PBEsol on HSE06 geometries run on wurtzite AlN, hafnium-on-aluminum substitution next to a hafnium-on-aluminum substitution, charge 0, spin 1, about Cs symmetry, nucleus: Al with 4 N at 1.84 to 1.90 Å, 3.19 Å from the atom with the most spin, mean of 2 alike (remark: the ground state is unsure) finished: e²qQ/h of ²⁷Al = 2.77 MHz, spin density integrated over the atom's Voronoi cell = 0.013 electrons